Simulation summary

1. bare (110) face of molybdenum, bis(cyclopentadienyl)dihydridomolybdenum adsorbed on a full inhibitor layer of (dimethylamino)trimethylsilane (bound by SiMe3(NMe2) → SiC5H14N* + ½ H2; 2.0 per nm²), less one molecule per cell,, 1.54 nm² cell, gas at 10 Pa: transition-state theory on rev-vdW-DF2//r2SCAN+rVV10 (remark: not checked against measurements; with estimated vibrations) log10 of the equilibrium site occupancy (fraction of sites) by the intact molecule at 250 °C, neglecting reactions 0.0
2. a-SiO2 slab with 4.1 surface OH per nm², NH3 adsorbed on a full inhibitor layer of bis(dimethylamino)dimethylsilane (bound by SiMe2(NMe2)2 + H* → SiC4H12N* + C2H7N; 2.1 per nm²), 1.45 nm² cell, gas at 10 Pa: transition-state theory on rev-vdW-DF2//r2SCAN+rVV10 (remark: r2SCAN+rVV10 missed its lab check on layers' densities and losses; one patch of a glass that a learned potential made; the slab has a lower form) log10 of the equilibrium site occupancy (fraction of sites) by the intact molecule at 250 °C, neglecting reactions -8.7